First-principles data

We ran PBEsol on Pd₄HfSc₃ (space group R3̄m) (remark: without LO-TO splitting) and found that its highest Γ-point phonon frequency is 228 cm-1.

When a (112̄0)-oriented surface of CuLi₃Cl₄ (space group R3m) (5.7 Å film) is calculated with r2SCAN+D3(BJ), the ionization potential is 5.28 eV.

When the (010) surface of BeZnSe2 (space group Pmn21) (7.6 Å film) is calculated with HSE06, the ⟨d_NN⟩ is 2.269 angstrom, the height difference between the highest and lowest nuclei in the film is 5.905 angstrom and the shortest interatomic distance d_min is 2.207 angstrom.

When BiIn₃Se (space group P2₁/m) is calculated with PET-MAD-S 1.6 (machine-learned potential), the bulk elastic modulus is 24 GPa.

We ran AM05 on Ni4PdSn (space group P-1) and found that its density of electronic states g(E) within roughly 0.4 eV on either side of the Fermi level is 1.474 states/eV per atom.

We ran r2SCAN on a neutral Se vacancy (site 1 of 2) in Cd2ZnS2Se (space group Cm) (24-atom cell) and found that its average outward relaxation of the first-neighbor shell around the defect is -0.225 angstrom and its maximum atomic displacement in the host lattice is 0.510 angstrom.

We ran MACE-MPA-0 (machine-learned potential) on a neutral indium interstitial in In₅AgLa (space group P4/mmm) (28-atom cell, from the pure elements) and found that its E_f is 0.54 eV.

When GaAlB2P4 (space group Pm) is calculated with HSE06, the calculated largest gap near E_F is 1.225 eV and the calculated energy separation between the highest filled and lowest empty states is 1.225 eV.

We ran PBEsol on germanium incorporated on the phosphorus sublattice in GaCsP (space group Immm) (1 in 10) and found that its density of electronic states g(E) within roughly 0.4 eV on either side of the Fermi level is 0.260 states/eV per atom.

When MgSr₃C₈ (space group Cm) is calculated with r2SCAN+D4 (remark: doubtful: it includes the strain energy of another functional's geometry), the formation energy from the elements is -0.04 eV per atom.

When a neutral palladium-on-copper antisite in Al₃CuPd₂ (space group P3̄m1) (36-atom cell) is calculated with PBEsol, the average outward relaxation of the first-neighbor shell around the defect is 0.016 angstrom and the maximum atomic displacement in the host lattice is 0.020 angstrom.

We ran HSE06 on a (101̄0)-oriented surface of InPd₂La₃Mg₃ (space group P6̄2m) (6.5 Å film) and found that its density of electronic states g(E) within roughly 0.2 eV on either side of the Fermi level is 0.548 states/eV per atom.